Calculated properties

| Formula | Case | Functional | Remark | Result |
|---|---|---|---|---|
| acetylacetonate transfer from adsorbed Al(acac) to the Ru(10-15) surface to leave a bare Al adatom | acac: acetylacetonate | rev-vdW-DF2 | this method missed its lab check; the barrier may be too low, as DFT didn't follow the whole path | E_a from the adsorbed reactant 1.11 eV |
| CH2CHC* dissociation to CHCHC* + H* at the (110) surface of molybdenum | - | rev-vdW-DF2 | this method missed its lab check | E_a from the adsorbed reactant 0.44 eV |
| detachment of acac from BH in BHOC(CH3)(CHC(CH3)(O))* on Ir(111), with both fragments remaining adsorbed | acac: acetylacetonate | rev-vdW-DF2 | this method missed its lab check | E_a from the adsorbed reactant 0.70 eV |
| CF4* dissociation to CF3* + F* at the (111) surface of rhodium | - | r2SCAN+rVV10//rev-vdW-DF2 | the same calculation in rev-vdW-DF2 missed its lab check; the energy of spin polarization is rev-vdW-DF2's; may be too high, as its change with spin is borrowed; the slab's lower magnetic state isn't used | E_a from the adsorbed reactant 2.27 eV; apparent activation energy relative to the gas-phase reactant 2.03 eV |